With HSE06 (partly with r2SCAN force constants) + T-matrix and Boltzmann transport, we obtain for substitutional Ge on the C site in 3C-silicon carbide (F-43m, cubic) (neutral charge state, defect density 1×10²⁰ cm⁻³) (remark: the same calculation in r2SCAN missed its lab check) a ⟨τ_ph-def⁻¹⟩ at 2 THz (mass difference only) of 0.35 ns⁻¹, a ⟨τ_ph-def⁻¹⟩ at 3 THz (mass difference only) of 2.3 ns⁻¹, a ⟨τ_ph-def⁻¹⟩ at 4 THz (mass difference only) of 11 ns⁻¹, a ⟨τ_ph-def⁻¹⟩ at 6 THz (mass difference only) of 180 ns⁻¹, a ⟨τ_ph-def⁻¹⟩ at 8 THz (mass difference only) of 120 ns⁻¹ and a ⟨τ_ph-def⁻¹⟩ at 12 THz (mass difference only) of 57 ns⁻¹.